Computed values

Al8Mo3 [C2/m], missing Al atom next to N in an interstitial position, Al(4i) vacancy, first neighbor Mo at 2.55 Å, β = 101° / DFT (r2SCAN) (remark: not checked against measurements) / defect formation energy relative to the lowest-energy N site at the Al-rich limit where a native defect becomes spontaneous 2.02 eV / defect formation energy relative to the lowest-energy N site at the Mo-rich limit where a native defect becomes spontaneous 0.67 eV / E_f − E_f,min for N sites at mid-range chemical potentials 1.19 eV
CuAl [C2/m], missing Al atom next to N in an interstitial position, Al(4i) vacancy, first neighbor Cu at 2.43 Å, β = 125° / DFT (r2SCAN) (remark: not checked against measurements; a lower pair with a displaced host atom isn't counted; probably only metastable against splitting into two defects) / defect formation energy relative to the lowest-energy N site at the Cu-rich limit where a native defect becomes spontaneous 0.81 eV / defect formation energy relative to the lowest-energy N site at the Al-rich limit where a native defect becomes spontaneous 1.72 eV / E_f − E_f,min for N sites at mid-range chemical potentials 1.26 eV
Al6Re [Cmcm], missing Al atom next to N in an interstitial position, vacancy on the 8f Al site, in a hole beside the vacant site / DFT (PBEsol) (remark: not checked against measurements; only metastable, as the same atoms are lower as a pair) / defect formation energy relative to the lowest-energy N site at the Al-rich limit where a native defect becomes spontaneous 1.84 eV / defect formation energy relative to the lowest-energy N site at the Re-rich limit where a native defect becomes spontaneous 1.29 eV / E_f − E_f,min for N sites at mid-range chemical potentials 1.51 eV
Ni5Al3 [Cmmm], interstitial N next to a vacancy of Ni, vacancy on the 2a Ni site, with the a axis shorter than b / DFT (PBEsol) (remark: not checked against measurements) / defect formation energy relative to the lowest-energy N site at the Ni-rich limit where a native defect becomes spontaneous 1.12 eV / defect formation energy relative to the lowest-energy N site at the Al-rich limit where a native defect becomes spontaneous 0.77 eV / E_f − E_f,min for N sites at mid-range chemical potentials 0.95 eV
YSi [Cmcm], missing Y atom next to N in an interstitial position, in a hole beside the vacant site / DFT (PBEsol) (remark: not checked against measurements; probably only metastable against splitting into two defects) / defect formation energy relative to the lowest-energy N site at the Y-rich limit where a native defect becomes spontaneous 5.42 eV / defect formation energy relative to the lowest-energy N site at the Si-rich limit where a native defect becomes spontaneous 1.27 eV / E_f − E_f,min for N sites at mid-range chemical potentials 3.07 eV
Al3Nb [I4/mmm], missing Al atom next to N in an interstitial position, D0_22 phase, vacant Al 4d site / RPBE (remark: not checked against measurements) / defect formation energy relative to the lowest-energy N site at the Al-rich limit where a native defect becomes spontaneous 2.70 eV / defect formation energy relative to the lowest-energy N site at the Nb-rich limit where a native defect becomes spontaneous 0.55 eV / E_f − E_f,min for N sites at mid-range chemical potentials 1.02 eV
Al2Ca [Fd-3m], missing Al atom next to N in an interstitial position, in a hole beside the vacant site / DFT (r2SCAN) (remark: not checked against measurements) / defect formation energy relative to the lowest-energy N site at the Al-rich limit where a native defect becomes spontaneous 1.57 eV / defect formation energy relative to the lowest-energy N site at the Ca-rich limit where a native defect becomes spontaneous 0.43 eV / E_f − E_f,min for N sites at mid-range chemical potentials 1.00 eV